First-principles data

Calculations on VGeO4 (Pmmm, orthorhombic) with GGA-PBEsol yield a density of states within about 0.4 eV of the Fermi level of 0.362 states/eV per atom, a spin polarisation near the Fermi level of 76.54 %, a largest spin moment on one atom of 0.874 μB and an energy relative to the I41md order of -19.04 meV/atom.
With MACE-MPA-0+D3(BJ) (machine-learned potential), we obtain for Ga5As2Sb3 (I-4m2, tetragonal) (+1.6% uniaxial strain along [110]) an energy relative to the unstrained cell of 0.877 meV/atom and a uniaxial stress, positive in tension of 0.686 GPa.
With HSE06 hybrid DFT, we obtain for Bi6O8S (R-3, rhombohedral) (at 7.5 GPa) a calculated band gap of 2.6 eV.
With r²SCAN+D3(BJ), we obtain for Sr3Bi2S6 (R-3m, rhombohedral) a volume of 27 Å³/atom.